bilayer CaHBr was studied in r2SCAN+rVV10 (remark: this method failed a lab check: normal stiffness), where its normal stiffness equals 34.0 GPa/nm.
CaO2H2(0001) [P-3m1] on top of PbZrO3(011) [Pbam] was studied in r2SCAN+rVV10 with HSE06 band edges, where its valence offset (film less substrate) equals -1.42 eV and its conduction offset (film less substrate) equals 1.19 eV.
Within r2SCAN+rVV10, Hg4InGa7O16 in Pmc21 is found to have a net magnetic moment of 0.00 μB per atom.
Within r2SCAN+rVV10 with HSE06 band edges, Li3Sb(111) [Fm-3m] on top of La2O2S(0001) [P-3m1] is found to have a valence offset (film less substrate) of 3.02 eV and a conduction offset (film less substrate) of -0.0388 eV.
MgO(100) [Fm-3m] on top of Ba3In2O6(001) [I4/mmm] was studied in r2SCAN+rVV10 with HSE06 band edges, where its valence offset (film less substrate) equals 0.102 eV and its conduction offset (film less substrate) equals 4.68 eV.
Within HSE06 + SOC, the InxGa1−xAs (x = 0.5625)/Al0.3125Ga0.6875As0.625Sb0.375 heterojunction (substrate: InP(001)) is found to have an electron barrier from the first layer into the second of 0.692 eV, a hole barrier from the first layer into the second of -0.211 eV, a theoretical first layer's gap of 0.601 eV and a theoretical second layer's gap of 1.08 eV.
the InxGa1−xN (x = 0.375)/InxGa1−xN (x = 0.125) heterojunction (substrate: In0.375Ga0.625N(0001)) was studied in HSE06 + SOC, where its electron barrier from the first layer into the second equals 0.438 eV, its theoretical first layer's gap equals 1.87 eV and its theoretical second layer's gap equals 2.41 eV.
Within HSE06 with r2SCAN's spin-orbit shift, the ZrSeS/PdS2 vdW heterojunction is found to have a theoretical lower sheet's gap of 2.21 eV and a theoretical upper sheet's gap of 1.38 eV.
the AlxGa1−xAs (x = 0.25)/GaAs1−xSbx (x = 0.4375) heterojunction (substrate: GaAs(001)) was studied in HSE06 + SOC, where its electron barrier from the first layer into the second equals -0.0217 eV, its hole barrier from the first layer into the second equals -0.736 eV, its theoretical first layer's gap equals 1.62 eV and its theoretical second layer's gap equals 0.866 eV.
Fm-3m BaF2(110) on R-3c NdAlO3(10-14) was studied in r2SCAN+rVV10, where its work of separation equals 0.909 J/m², its shortest distance across equals 1.88 Å and its interface dipole equals -2.81 eV.
Within r2SCAN+rVV10, Mo(100) [Im-3m] on top of CaO(100) [Fm-3m] is found to have a shortest distance across of 2.34 Å and an interface dipole of 3.00 eV.
the InxGa1−xAs (x = 0.4375)/InxAl1−xP (x = 0.6875) heterojunction (substrate: In0.375Ga0.625As(001)) was studied in HSE06 + SOC, where its electron barrier from the first layer into the second equals 0.694 eV, its hole barrier from the first layer into the second equals 0.570 eV, its theoretical first layer's gap equals 0.723 eV and its theoretical second layer's gap equals 1.99 eV.
4H SiC(11-20) on top of ZnGeN2(010) [Pna21] was studied in r2SCAN+rVV10, where its work of separation equals 4.41 J/m², its shortest distance across equals 1.73 Å and its interface dipole equals 0.511 eV.
Within r2SCAN+rVV10, Zr(0001) [P63/mmc] on top of Li3Sb(111) [Fm-3m] (remark: this method failed a lab check: work of separation) is found to have a work of separation of 1.50 J/m².
Within r2SCAN with HSE06 band edges, the Pt/ZnS(110) contact (remark: this method failed a lab check: a barrier's change between two contacts on one III–V crystal; this method failed a lab check: a barrier's change between two nitrides or other such compounds on Si or Ge) is found to have an electron barrier of 1.50 eV and a hole barrier of 1.86 eV. As measured, Pt on ZnS has a Schottky barrier for electrons of 1.84 eV (300 K, n-type).
Within r2SCAN+rVV10 with HSE06 band edges, MgS(100) [Fm-3m] on top of Rb2PtS2(001) [Immm] is found to have a valence offset (film less substrate) of -3.07 eV and a conduction offset (film less substrate) of -1.64 eV.
Fm-3m Na2Se(110) on F-43m CdTe(110) was studied in r2SCAN+rVV10 with HSE06 band edges, where its valence offset (film less substrate) equals -1.19 eV and its conduction offset (film less substrate) equals 0.469 eV.
Within dielectric-dependent PBE0, the amorphous Sr2Ta2O7–4H-SiC interface (remark: a learned potential made the glass) is found to have a theoretical insulator gap of 6.27 eV.
the TiSi/Si(001) contact was studied in r²SCAN, where its interface energy equals 1.55 J/m².
Within r²SCAN, the Ir3Au/amorphous HfSiO4 interface (remark: a learned potential made the glass; this method failed a lab check: effective work function on HfO₂) is found to have an effective work function of 4.98 eV.
Within r2SCAN+rVV10, CaF2(111) [Fm-3m] on top of Cu2MgSiSe4(010) [Pmn21] is found to have a work of separation of 0.357 J/m², a shortest distance across of 2.27 Å and an interface dipole of -0.506 eV.
Within r2SCAN+rVV10, TaS2(0001) [P63/mmc] on top of Pd3B(010) [Pnma] is found to have a work of separation of 1.70 J/m², a shortest distance across of 2.32 Å and a contact potential of 1.63 eV.
Im-3m W(110) on Pm-3m SrTiO3(110) was studied in r2SCAN+rVV10, where its shortest distance across equals 2.02 Å and its interface dipole equals 0.979 eV.
WC(10-10) [P-6m2]/GaSb(100) [F-43m] was studied in r2SCAN+rVV10 with HSE06 band edges (remark: this method failed a lab check: a barrier's change between two metals on one substrate), where its electron barrier equals 0.584 eV and its hole barrier equals 0.0299 eV.